DFT results

[PBEsol ΔSCF on r2SCAN+rVV10 geometries] clean (110) face of TiO2 in the rutile structure, surface Ti atom (bonded to 5 O, and to N of the adsorbate; 1.2 Å below the adsorbate-free surface's top heavy atom; one of 2 alike) beside reacted Hf(NMe2)4 (split into C6H18HfN3 (on O and Ti) and C2H6N (on Ti)), surface coverage 0.87 nm⁻² (remark: its lab check passed, but had no case like this; other products may be lower; less sure, as electrons probably drifted into a level that the hole pulls down; less sure for a transition metal in a compound): ΔEB(Ti 2p3/2) relative to the substrate line = 0.06 eV
[r2SCAN ΔSCF on r2SCAN+rVV10 geometries] clean (100) surface of TiN, surface Ti atom (bonded to 5 N, and to N of the adsorbate; 0.1 Å below the adsorbate-free surface's top heavy atom; one of 2 alike) beside the adsorbed product of the step SiH2(NEt2)2 → SiH2(NEt2)* + NEt2*, surface coverage 0.86 nm⁻² (remark: its lab check passed, but had no case like this; the program warned about the relaxation's electronic state; the product may have lower forms): ΔEB(Ti 2p3/2) relative to the substrate line = 0.05 eV, initial-state Ti 2p3/2 chemical shift referenced to the substrate signal = 0.16 eV, final-state contribution to the Ti 2p3/2 core-level shift relative to the substrate peak = -0.11 eV
[PBEsol ΔSCF on r2SCAN+rVV10 geometries] bare C54-phase TiSi2(001), surface Ti atom (bonded to 7 Si, and to O of the adsorbate; 0.1 Å below the adsorbate-free surface's top heavy atom) beside reacted W(CO)6 (split into C6O5W (on Si and Ti) and O (on Si and Ti)), surface coverage 0.64 nm⁻² (remark: its lab check passed, but had no case like this; the thin slab distorts; the surface is metastable, as it has a lower form; other products may be lower): ΔEB(Ti 2p3/2) relative to the substrate line = 0.45 eV